DFT results

Formula, Symmetry, System, Functional, Remark, Result
Cd2Hg2STe3, R3m, "(11-20) surface, 11.2 Å film", PBEsol+D3(BJ), -, IP 5.15 eV
triclinic Ga7BAs4Sb4, "P1, #1", "neutral Ga-site vacancy (V_Ga) (site 1 of 7), 32-atom supercell, referenced to the pure elements", HSE, doubtful: it includes the strain energy of another functional's geometry, ΔEf 2.36 eV
orthorhombic Cu2HgSiS2Se2, "Fmm2, #42", -, GGA-PBEsol, without LO-TO splitting, maximum zone-center phonon frequency (no LO-TO splitting) 457 cm⁻¹
triclinic Hf3Se4, "P-1, #2", -, r²SCAN, -, atomic volume 21.8 Å³ per atom
monoclinic RhAsP, "P21/c, #14", -, optPBE-vdW, -, photon energy at which the absorption coefficient reaches 10 μm⁻¹ 1.107 eV; R at 589 nm 49.21 %; real refractive index (589 nm) 5.090; extinction coefficient at 589 nm 1.731; real refractive index (193 nm) 1.536; extinction coefficient at 193 nm 2.356
tetragonal Ti5Ru4Cu, "P4/m, #83", "neutral N at an interstitial site (N_i), 30-atom supercell", GGA-PBEsol, -, DOS near EF (about ±0.4 eV) 0.556 states/eV per atom
hexagonal Sc2Co3Ga, "P63/mmc, #194", "(10-10) facet, 8.6 Å thin film", GGA-PBEsol, -, total magnetic moment per atom 0.19 Bohr magnetons per atom
orthorhombic NbV2Ru6Zn3, "Immm, #71", -, PET-OMAD-S (machine-learned potential), -, atomic volume 13.4 Å³ per atom
tetragonal Mn5B2Ge, "I4/mcm, #140", -, r²SCAN, -, DOS near EF (about ±0.4 eV) 0.522 states/eV per atom; spin polarization around the Fermi energy 24.23 %; highest spin moment of any atom 2.822 Bohr magnetons
C14 Laves phase TiCr2, -, "(10-10) facet, 8.4 Å thin film", r²SCAN, -, ⟨dNN⟩ 2.457 Å; vertical distance between the film's topmost and bottommost nuclei 6.800 Å; shortest nearest-neighbor distance 2.214 Å
triclinic Pd3InAs, "P1, #1", "Ag-for-In substitution (Ag_In) (site 1 of 2), 1 of 6 replaced", SOGGA, doubtful: it includes the strain energy of another functional's geometry, substitution energy E_sub 1.25 eV
RuTlF6, R-3m, "(11-20) surface, 11.6 Å film", GGA-PBEsol, -, theoretical band-gap energy 0.66 eV
Zr4Pd2BiSb5, I-42m, -, PET-OMat-S (machine-learned potential), -, atomic volume 23.1 Å³ per atom
orthorhombic Sc4AsSb3, "Cmmm, #65", "neutral Sb-on-As antisite (Sb_As), 32-atom supercell", GGA-PBEsol, -, DOS near EF (about ±0.4 eV) 0.214 states/eV per atom
orthorhombic BaYNO, "Pca21, #29", -, SevenNet-0 (machine-learned potential), -, atomic volume 21.9 Å³ per atom
CrAg7, Fm-3m, "neutral Ag vacancy (next to 12 Ag), 32-atom cell", GGA-PBEsol, -, DOS near EF (about ±0.4 eV) 0.309 states/eV per atom; spin polarization around the Fermi energy -2.96 %; cell spin magnetic moment 17.66 Bohr magnetons; highest spin moment of any atom 3.931 Bohr magnetons